First-principles data

formula, space group, system, functional, remark, result
ZnTaO3, "P-1, no. 2", -, DFT (r2SCAN), without LO-TO splitting, top zone-centre optical mode 835 cm⁻¹
CoGe2F6, "C2/c, no. 15", -, r²SCAN+U, has imaginary modes; without LO-TO splitting, top zone-centre optical mode 517 cm⁻¹
La6MgSn2S14, "P3, no. 143", -, DFT (r2SCAN), -, elastic constant C15 1.4 GPa
Cd3BeTe4, P-43m, -, r²SCAN+rVV10, -, energy above the ground-state hull 30 meV/atom; cohesive energy E_c 2.71 eV atom⁻¹; density 5.71 g/cm³; ΔH_f (incl. SOC) -0.465 eV atom⁻¹
K2PtH4, "P42/mnm, no. 136", electron transport, r²SCAN with spin–orbit coupling, -, maximum S²σ/τ at 300 K 16 ×10¹⁰ W/(m K² s); maximum S²σ/τ at 600 K 34 ×10¹⁰ W/(m K² s); maximum S²σ/τ at 900 K 47 ×10¹⁰ W/(m K² s)
Na4RuH6, "R-3c, no. 167", -, DFT (r2SCAN), -, nearest-neighbour bond length d(Ru–H) 1.74 Å; nearest-neighbour bond length d(Na–H) 2.31 Å
SrCl2·6H2O, "P321, no. 150", electron transport, HSE06 with spin–orbit coupling, -, maximum S²σ/τ at 300 K 2.8 ×10¹⁰ W/(m K² s); maximum S²σ/τ at 600 K 7.8 ×10¹⁰ W/(m K² s); maximum S²σ/τ at 900 K 14 ×10¹⁰ W/(m K² s)
Ca3TaN3, Cmcm, Ca 2p3/2 core level, hybrid DFT (HSE06), -, binding energy below the valence band edge 344.50 eV
KYCu2O4, "P4/mmm, no. 123", absolute temperature 300 K, DFT (r2SCAN), -, phonon thermal conductivity 9.1 W/m·K; κ_L (isotopically pure) 9.2 W/m·K; lattice thermal conductivity at a crystallite size of 100 nm 6.2 W/m·K; thermal diffusivity of the lattice 3.4 mm²/s; volumetric heat capacity at constant volume 2.67 MJ/(m³ K); heat-capacity-weighted anharmonic linewidth-to-frequency ratio in percent 2.5
Y2Pt2O7, "Fd-3m, no. 227", -, DFT (r2SCAN), -, cohesive energy per atom with spin-orbit coupling (SOC) 5.75 eV atom⁻¹
β-lithium nitridoborate, -, -, hybrid DFT (HSE06), -, electronic contribution to the dielectric constant 3.49; refractive index 1.87; n_max − n_min 0.150; reflectivity below the band gap 0.092; electronic polarizability α_e 6.03 Å³ per formula unit
Ca3SnSi2O9, "P21/c, no. 14", -, DFT (r2SCAN), -, highest polar longitudinal optical phonon frequency 1084 cm⁻¹